Computed values

tetragonal barium titanate (P4mm), germanium substituting for titanium by HSE06 (remark: the perfect host is probably unstable at 0 K) → Ge–O nearest-neighbour bond length for charge +1 1.81 Å, Ge off-site displacement, q = +1 0.23 Å, Ge–O nearest-neighbour bond length for charge 0 1.84 Å, Ge off-site displacement, q = 0 0.03 Å